| Crystal | Space group | System | Method | Remark | Result |
|---|---|---|---|---|---|
| rhombohedral InTaCl3 | R-3, no. 148 | - | r2SCAN+rVV10 | - | V/N 25.4 Å³ per atom |
| rhombohedral KGaGeAs2 | R3m, no. 160 | - | r2SCAN+rVV10 | - | shear modulus 30 GPa; E 74 GPa |
| tetragonal ScTi4C5 | I4/m, no. 87 | spin-orbit: if heavy | linear response in r2SCAN | - | EPC constant λ 0.28 |
| ZrGe | Pnma | - | DFT (r2SCAN) | - | blueshift of the highest-frequency Raman-active mode under 1% linear compression 14.5 cm^-1 |
| CsSnBi | P-4m2 | - | DFT (r2SCAN) | - | bulk modulus B_0 10 GPa |
| rhombohedral Mg2AlB4O | R-3m, no. 166 | - | DFT (r2SCAN) | - | ρ_calc 2.92 g/cm3; cohesive energy per atom 5.10 eV atom⁻¹; electronic DOS g(E_F) 0.139 per eV per atom |
| triclinic MgZn2In9As3Se12 | P1, no. 1 | - | r2SCAN+rVV10 | - | net magnetic moment μ 0.00 μB per atom |
| rhombohedral SbAs3 | R3, no. 146 | - | r2SCAN+rVV10 | - | ρ_calc 5.59 g/cm3; cohesive energy per atom 2.95 eV atom⁻¹ |
| tetragonal NaCu2Ga8 | I4/mmm, no. 139 | - | DFT (r2SCAN) | - | heat of formation -0.13 eV atom⁻¹ |
| cubic Lu2CdS4 | Fd-3m, no. 227 | - | r2SCAN+rVV10 | - | heat of formation -1.92 eV atom⁻¹ |
| NaAlSn5 | P1 | temperature: 900, bands: hse06, carriers: electrons, doping: 19 | perturbation theory (r2SCAN) | - | high-frequency dielectric constant used as input to AMSET 16.5 |
| tetragonal SrCu4Sn2 | I4/mcm, no. 140 | (100) slab | DFT (r2SCAN) | - | surface formation energy 0.90 J m⁻² |
| LiTiPtIn | P4/nmm | - | DFT (r2SCAN) | - | ρ_calc 9.11 g/cm3; decomposition energy (negative if stable) 206 meV per atom; cohesive energy per atom 4.13 eV atom⁻¹; electronic DOS g(E_F) 0.36 per eV per atom |
| monoclinic KVWO6 | Cc, no. 9 | - | DFT (r2SCAN) | - | V/N 14.9 Å³ per atom |
| Ag2AuGe5P6 | I-42m | (211) surface | r2SCAN+rVV10 | may be polar | surface formation energy 1.03 J m⁻² |
| Gd2Sn2O7 | Fd-3m | - | r2SCAN, with HSE06's ε∞ | - | maximum phonon frequency ω_max at Γ (with NAC) 733 cm^-1 |
| cubic Ba2Bi3 | I-43d, no. 220 | - | DFT (r2SCAN) | - | ρ_calc 6.95 g/cm3; decomposition energy (negative if stable) 216 meV per atom; cohesive energy per atom 2.91 eV atom⁻¹; electronic DOS g(E_F) 0.95 per eV per atom |
| perovskite CdTiO3 | Pnma, no. 62 | - | HSE06, on the structure from r2SCANh, of the electrons alone, at long wavelengths | - | refractive index n (HSE06) 2.386; birefringence Δn calculated with HSE06 0.017 |
| chalcopyrite CdSiAs2 | - | temperature: 300, grain: 50 | Boltzmann equation in PET-MAD, on a structure that the potential relaxed and DFT didn't | - | directionally averaged lattice contribution to the thermal conductivity at 300 K (MLFF + BTE) 8.66 W/m·K; highest principal lattice thermal conductivity at 300 K from the Peierls–Boltzmann equation with a machine-learned force field 8.83 W/m·K; phonon thermal conductivity κ_ph in the direction where it is lowest, from the Boltzmann equation with an ML potential at 300 K 8.31 W/m·K; highest-to-lowest directional ratio of lattice thermal conductivity κ_l at 300 K obtained by solving the BTE with a machine learning potential (MLP) 1.06; mean phonon thermal conductivity κ_ph at 300 K for isotopically pure material (Boltzmann transport, machine-learned force field) 8.79 W/m·K; average fractional linewidth Γ/ω at T = 300 K from the phonon BTE with an ML potential 0.90 % |
| tetragonal Al2SnTe | I-42d, no. 122 | temperature: 300 | Boltzmann equation in PET-MAD, on a structure that the potential relaxed and DFT didn't | - | directionally averaged lattice contribution to the thermal conductivity at 300 K (MLFF + BTE) 18.77 W/m·K; highest principal lattice thermal conductivity at 300 K from the Peierls–Boltzmann equation with a machine-learned force field 19.29 W/m·K; phonon thermal conductivity κ_ph in the direction where it is lowest, from the Boltzmann equation with an ML potential at 300 K 17.71 W/m·K; highest-to-lowest directional ratio of lattice thermal conductivity κ_l at 300 K obtained by solving the BTE with a machine learning potential (MLP) 1.09; mean phonon thermal conductivity κ_ph at 300 K for isotopically pure material (Boltzmann transport, machine-learned force field) 20.12 W/m·K; average fractional linewidth Γ/ω at T = 300 K from the phonon BTE with an ML potential 0.55 % |
| tetragonal Zr4MoSi3 | I4/mcm, no. 140 | - | DFT-PBEsol | - | calculated band-gap energy 0.00 eV |
| Ag2MgSiTe4 | I-42m | temperature: 600, bands: hse06, carriers: electrons, doping: 19 | AMSET without the carriers' screening of phonons (r2SCAN's bands fitted to HSE06's, with spin-orbit coupling) | - | n-type carrier mobility at 600 K computed with AMSET 122 cm²/Vs; AMSET electron mobility along the second-best axis at 600 K 127 cm²/Vs; polar optical phonon (POP) fraction of intrinsic electron scattering at 600 K 90 %; electron POP scattering rate at 600 K (undoped crystal) 47.1 per ps; electron mobility at n = 10¹⁹ cm⁻³ and 600 K (AMSET) 74 cm²/Vs; electron conductivity σ_n at 600 K (10¹⁹ electrons/cm³, AMSET) 119 S/cm |
| hexagonal SrSi4O9 | P-6c2, no. 188 | - | hybrid DFT (HSE06) | - | V/N 11.9 Å³ per atom |
| rhombohedral Pb12Bi2Se15 | R-3m, no. 166 | - | hybrid DFT (HSE06) | - | min[E_CB2(k) − E_CB1(k)] for k near the CBM (HSE06, up to 5 eV) 0.05 eV |
| triclinic MnV5O12 | P1, no. 1 | - | r2SCAN+U | - | calculated band-gap energy 0.42 eV |
| monoclinic Ba2GdBiO6 | C2/m, no. 12 | temperature: 300 | Boltzmann equation in PET-OMat, on a structure that the potential relaxed and DFT didn't | - | directionally averaged lattice contribution to the thermal conductivity at 300 K (MLFF + BTE) 1.83 W/m·K; highest principal lattice thermal conductivity at 300 K from the Peierls–Boltzmann equation with a machine-learned force field 2.14 W/m·K; phonon thermal conductivity κ_ph in the direction where it is lowest, from the Boltzmann equation with an ML potential at 300 K 1.66 W/m·K; highest-to-lowest directional ratio of lattice thermal conductivity κ_l at 300 K obtained by solving the BTE with a machine learning potential (MLP) 1.28; mean phonon thermal conductivity κ_ph at 300 K for isotopically pure material (Boltzmann transport, machine-learned force field) 1.83 W/m·K; average fractional linewidth Γ/ω at T = 300 K from the phonon BTE with an ML potential 5.13 % |
| Cs3InSb2 | Immm | temperature: 300 | hybrid DFT (HSE06) | - | HSE06 lattice thermal conductivity κ_lat in the c direction at 300 K from the phonon Boltzmann equation 0.27 W/m·K |
| monoclinic Hg2WO4 | Pc, no. 7 | (10-1) slab | DFT (r2SCAN) | may be polar | surface formation energy 0.65 J m⁻² |
| tetragonal DySc2Ru2Ir | P4/mmm, no. 123 | - | DFT (r2SCAN) | - | electrical resistivity due to phonon scattering at 300 K in the direction of highest conductivity, calculated with r²SCAN 5.32 micro-ohm cm; resistivity ratio of the least conductive to the most conductive direction at the r2SCAN level 1.06; resistivity due to phonon scattering at 77 K, calculated with Ziman's formula 0.91 micro-ohm cm; phonon-limited (1/ρ)(dρ/dT) at T = 300 K from r2SCAN 0.360 % per K; τ_Drude (300 K, r2SCAN) 24.4 fs; plasma energy ħω_p (r2SCAN) 6.03 eV |
| tetragonal In7AlO12 | P42/nmc, no. 137 | - | hybrid DFT (HSE06) | - | calculated band-gap energy 2.55 eV |
| tetragonal BeAl2C2 | P-4m2, no. 115 | carriers: electrons | a thermal average over PBEsol's bands (fitted to HSE06's) | - | n-type conductivity effective mass from HSE06 bands 0.350 m₀ |
| monoclinic Cu8Al2Si | C2/m, no. 12 | (010) slab | DFT (r2SCAN) | - | surface formation energy 1.63 J m⁻² |